Computed values

the reaction RhCl(CO)* → RhCl* + CO* on Al/Rh-terminated RhAl(110) precovered with 4.0 Cl per nm², 1.01 nm² cell
functional: harmonic transition-state theory on optB88-vdW//rev-vdW-DF2
remark: the same calculation in rev-vdW-DF2 missed its lab check on clean surfaces' barriers; the barrier may be too high, as the path starts above the reactants' lowest state
log10 of the backward rate constant in s⁻¹ (300 °C, per site at unit coverages): 8.7

the reaction CH3CH2I* → CH3CHI* + H* on Ru(0001) precovered with 5.9 CH3 per nm², 1.02 nm² cell
functional: harmonic transition-state theory on rev-vdW-DF2
remark: this method missed its lab check on clean surfaces' barriers; an adsorbed state may be short-lived; the barrier may be too high, as the path starts above the reactants' lowest state
log10 of the backward rate constant in s⁻¹ (300 °C, per site at unit coverages): 7.1

elementary step TaCl* → Ta* + Cl* on the Si-terminated TaSi<sub>2</sub>(10-12) surface bearing 5.2 pre-adsorbed Cl per nm², 1.53 nm² cell
functional: harmonic transition-state theory on RPBE//rev-vdW-DF2
remark: the surface itself rearranges; the barrier may be too high, as the path starts above the reactants' lowest state; the saddle has no imaginary mode on a rigid slab; the layer rearranges into a higher form than its reference, and a lower one may exist; the barrier may be too low, as DFT didn't follow the whole path
log10 of the backward rate constant in s⁻¹ (300 °C, per site at unit coverages): -6.4

the reaction Rh(MeCp)(chd)* → Rh(chd)* + (MeCp)* on Rh(100), chd: 1,3-cyclohexadiene
functional: harmonic transition-state theory on optB88-vdW//rev-vdW-DF2
remark: the same calculation in rev-vdW-DF2 missed its lab check on barriers; the path may rise further; only an estimate, as no saddle converged
log10 of the backward rate constant in s⁻¹ (300 °C, per site at unit coverages): -14.1
log10 of the reaction probability per collision from the gas (300 °C): 0.0